DFT results

TiGe2O6 [C2] was studied in hybrid DFT (HSE06) (remark: doubtful: it includes the strain energy of another functional's geometry), where its energy of mixing from GeO2 and TiO2 in the P3121 structure equals -3.448 meV/atom.